Simulation summary

* ordered Hf0.5Zr0.5O2 (Pc, monoclinic), complex of oxygen-site nitrogen and oxygen-site nitrogen, polar o-phase, Hf and Zr on alternate (001) planes, charge state +3, O_3c and O_4c sites, point group C1: PBEsol at r²SCAN's lattice bond length r(N–N) in the defect center 1.179 angstrom
* Si-C bond oxidation of the low-k SiCOH model cluster Si(OSiH3)(OH)2-CH3 by aqueous H2O2/F⁻, multi-step oxidation pathway, 3 extra explicit waters, 1 mol L⁻¹ pre-associated etchant: ωB97M-V/C-PCM//B3LYP-D4 (remark: this method missed its lab check) largest free energy barrier at 25 °C measured from the reactants or any preceding minimum 160.6 kJ/mol, common logarithm of the transition-state theory (TST) rate per bond per second with 1 molar pre-associated etchant at 25 °C -15.3
* GaAs (F-43m, cubic), Zn_i at the As core of the vacancy-type Frank partial, b = 1/3⟨111⟩, line direction ⟨110⟩, stacking fault on (111), lowest-energy core structure found, one defect per 16.0 Å of dislocation line: r2SCAN meta-GGA nearest-neighbour distance of Zn in the bulk, charge state +2 2.51 angstrom, Löwdin charge of Zn in the bulk, charge state +2 1.40 e
* Ni2Al3(10-10) slab (P-3m1, trigonal), D513, slab thickness 17.3 Å, 1×1 in-plane cell relaxed, cleaved between layers 1.16 Å apart with Al outermost on one side and Ni and Al on the other, for the Al atom 2.19 Å below the outermost atom on the Ni-Al side: r2SCAN meta-GGA outward displacement from the ideal bulk position -0.03 angstrom, in-plane displacement from the bulk position 0.03 angstrom, partial charge from Bader analysis 1.88 e, minimum Al-Ni distance 2.3 angstrom
* hexagonal BN, complex of boron-site aluminum and boron-site aluminum, at the measured lattice, charge +1, spin 1/2, about C2 symmetry, nucleus: Al with 4 N at 1.75 to 2.02 Å, part of the defect, 1.8 Å from the atom with the most spin, mean of 2 alike: r²SCAN on HSE06 geometries (remark: the isotropic part lacks core polarization) ²⁷Al isotropic hyperfine coupling constant -33.6 MHz, ²⁷Al anisotropic hyperfine constant b (A∥ = a + 2b) 2.57 MHz
* (3 1 0) antiphase domain boundary with translation vector 1/2[1 -1 1] in OsAl with the CsCl structure: GGA-PBEsol (remark: not checked against measurements) anti-phase boundary energy (APBE) 0.331 J m-2
* attack of H2O2 on the oxidized zirconium nitride surface model ZrF3-NHZr(OH)3 in water that cleaves Zr–N and leaves O–O intact, 1 M etchant, 3 more waters treated explicitly, bond from the metal to the incoming group forms first: LC-ωPBE-D3(BJ)/SMD//B3LYP-D4 (remark: this method missed its lab check; the change with temperature is unreliable; the metal has fewer neighbors than in many solids, so may react far more easily than its film; the metal may hold too few waters; ωB97M-V's barriers on metals are below measured ones; forms with a further bridge, which can be much lower, were left out) log10 of the pseudo-first-order Eyring rate constant per bond in s⁻¹ at 80 °C and 1 mol/L etchant 2.6
* GaAs (F-43m) with P on 3.12% of the As sites (6.9×10²⁰ cm⁻³), periodic array of neutral dopants, at the undoped r2SCAN lattice, no spin-orbit coupling: LAK on r²SCAN geometries (remark: not checked against measurements) zone-folding-corrected conduction-band group velocity relative to the undoped band's, at the Fermi level that one electron per dopant would give 0.99, spectral weight of the unfolded conduction band at the level corresponding to one electron per dopant 100 %, P character of the conduction band at the Fermi level corresponding to one electron per dopant 1.6 %, CB weight on replaced host atom (undoped, at E_F for n = N_dopant) 1.2 %
* amorphous-phase Ga2O3, Ga atom (bonded to 4 O; 3.71 Å from the defect) at an O vacancy (charge +2; the missing O was bonded to 3 Ga; nearest metals Ga at 2.4 Å, Ga at 2.5 Å, Ga at 2.7 Å, Ga at 3.1 Å and Ga at 3.7 Å): r2SCAN meta-GGA (remark: not checked against measurements; a learned potential made the glass; includes a lasting rearrangement of the glass; without the cell's charged background, about 0.2 eV higher per unit of positive charge; with the core hole its sign may differ) initial-state Ga 1s core-level shift (CLS) from the mean Ga binding energy in the defect-free film 0.18 eV, Ga 1s binding energy shift without final-state effects, relative to the same atom in the absence of the defect 0.11 eV
* EtSH adsorbed on GaN(10-10), with one F on each top Ga and one H on each top N, coverage 1.01 per nm², intact: r²SCAN+rVV10 Bader charge on the adsorbate (net, positive for electron loss) 0.08 e, change in vacuum level on adsorption -0.62 eV
* TiCp adsorbed on Si/Ti-terminated Ti5Si3(0001): RPBE//rev-vdW-DF2 (remark: the same calculation in rev-vdW-DF2 missed its lab check) E_form (ref. Ti(s), CH4(g), H2(g)) 4.41 eV
* an O vacancy with added S near the interface of amorphous La2O3 on amorphous SiO2, 0.5 Å into the amorphous La2O3 from interface 1: HISS (remark: one site in one model; the glass itself may hold the carrier; includes a wider rearrangement of the stack; its depth differs with its charge; the same calculation in HSE06 missed its lab check) Fermi level above the amorphous La2O3 VBM at which charge states 0 and -2 have equal formation energy 4.68 eV
* polar orthorhombic HfO2 (Pca2_1, orthorhombic), complex of hafnium-site silicon and hafnium-site titanium, spin-1/2 center with charge +1 and roughly C1 symmetry: DD-PBE0 on HSE06 geometries (remark: a lower, rearranged state exists; the electron may be partly the host's own) spin population summed over all Hf atoms -0.01 electrons, spin population summed over all O atoms 1.02 electrons, spin population summed over all Si atoms -0.01 electrons, spin population summed over all Ti atoms 0.00 electrons
* hydroxylated α-cristobalite SiO2(101) (single silanols, 4.9 OH/nm²), band of the bend of OH bonded to Si (the highest in wavenumber of 3 such; one mode per cell) at the reacting site after the step O-H* + Si(nPr)(OMe)3 → O-Si(OMe)3* + C3H8, supercell cross-section 1.6 nm²: GGA-PBEsol (remark: not checked against measurements; the product may have lower forms; rough, from few k-points) I_IR per cell (in-plane, x + y) 48 km/mol
* rutile TiO2 supercell (8 formula units) with 1 Er substituting for Ti and 1 F for O, energetically most favorable arrangement found, stress-free monoclinic cell (Cm), referred to ideal rutile axes with a ≤ b: DFT-LDA (remark: the same calculation in r2SCAN+rVV10 missed its lab check; functionals disagree on how polar it is; the cell is polar, so this may be a frozen ferroelectric's response; undoped rutile TiO2 comes out much too soft) soft-mode frequency (E ∥ a) 71 cm^-1, frequency of the soft mode polarized along b 71 cm^-1, soft-mode fraction of the ionic dielectric constant along a 0.11, soft-mode fraction of the ionic dielectric constant along b 0.11, fraction of the c-axis ionic permittivity due to the soft mode 0.15
* pristine molybdenum (110) substrate, C atom (bonded to 3 H and Si; one of 4 alike) of intact adsorbed SiMe3(NHSiMe3), adsorbate coverage of 0.89 per nm²: r²SCAN ΔSCF on r²SCAN+rVV10 geometries (remark: not checked against measurements) initial-state part of the C 1s shift (relative to C bonded to 3 H and Si in gaseous SiMe3(NHSiMe3), a mean over 4 such atoms, after adding the adsorbate-free surface's work function) 1.58 eV
* bare monoclinic-phase ZrO2 (-111) substrate, O atom (bonded to C, and to Zr of the surface) of intact adsorbed acetone, adsorbate coverage of 0.75 per nm²: r²SCAN ΔSCF on r²SCAN+rVV10 geometries (remark: its lab check passed, but had no case like this; a bond of the surface opens) O 1s BE (vs. E_vac of the adsorbate-free surface, one-point calibration to experiment) 535.67 eV, E_B(O 1s) − E_B(substrate O 1s) 0.52 eV, O 1s core-level shift excluding final-state screening, relative to the same line of the substrate -0.30 eV, final-state (screening) contribution to the O 1s binding energy shift from the substrate line 0.82 eV
* zinc blende GaP, gallium-site osmium, charge 0, spin 1/2, about C3v symmetry, nucleus: Ga with 4 P at 2.36 to 2.40 Å, 3.82 Å from the atom with the most spin, mean of 6 alike: HSE06 hybrid DFT (remark: the isotropic part lacks core polarization) gallium-69 contact hyperfine constant 22.1 MHz, b(⁶⁹Ga) (axial hf term, A∥ = a + 2b) 1.14 MHz
* amorphous In-Ga-Zn-O (In:Ga:Zn = 3:2:1), In atom (bonded to 5 O; to 6 O without the defect; 3.79 Å from the defect) at an O vacancy holding two H (charge 0; as two H on metals; the missing O was bonded to 2 In and 2 Ga; nearest metals Ga at 1.6 Å, Ga at 1.9 Å, In at 2.9 Å, In at 3.4 Å and In at 3.5 Å): LAK on r²SCAN geometries (remark: such values missed their lab check, which had only other elements; a learned potential made the glass; includes a lasting rearrangement of the glass) quadrupole coupling constant C_Q of ¹¹⁵In 255 MHz
* a-SiCN:H (21 at.% H, Si46N32C26H28), reaction Si-C + H2 → Si-H + H-C of one molecule with one Si-C bond, single typical site prior to adsorption: bond length 1.9 Å, Si to be attacked with 3 N and 1 C neighbors, departing C with 1 H and 3 Si neighbors at 87°, 123° and 136° to the bond: r²SCAN+rVV10 (remark: the glass is a bond-switching model) net atomic charge on the attacked Si (Bader) 3.01 e, leaving C Bader charge -2.06 e
* O3(ad) on an Ir(111) slab preloaded with 1.9 C5H4Et groups per nm², cell cross-section 1.61 nm^2: rev-vdW-DF2 (remark: includes a transfer of charge that depends on the cell, and is probably overstated; an adsorbed state may be short-lived; only a state on top of the layer, and a chemisorbed one may have been missed; it may split as it lands) Bader charge on the adsorbate (net) -0.47 e, adsorption-induced work function change 0.96 eV, highest-frequency harmonic mode of the adsorbate 1038 cm^-1
* Ta (Im-3m), interstitial Cl at the 1/2⟨111⟩ 71° mixed dislocation, Burgers vector 1/2⟨111⟩, line along ⟨111⟩, glide plane (110), one defect per 8.5 Å of line: r²SCAN on PBEsol geometries (remark: this method missed its lab check) E_b to the dislocation, positive if attractive 1.37 eV
* complexation equilibrium [Ge(H2O)4]²⁺ + HPO4²⁻ ⇌ [Ge(H2PO4)(OH)(H2O)] + 2 H2O in water, ligand, in any protonation state: phosphate: r²SCAN-D4/SMD//B3LYP-D4 with 12 explicit outer waters (remark: the same calculation in ωB97M-V/SMD missed its lab check; the method's mean absolute error on like measurements is 2.9 log units) binding constant expressed as log10 K at 25 °C 9.1
* bare Re(0001), ordered monolayer of the carboxylic acid C9H18O2 (R-COOH → RCOO* + ½ H2, R = octyl), 4.36 molecules per nm², 2 per cell: rev-vdW-DF2 (remark: this kind of calculation missed its lab check; such changes were mostly too negative) work function shift relative to the uncoated surface -1.82 eV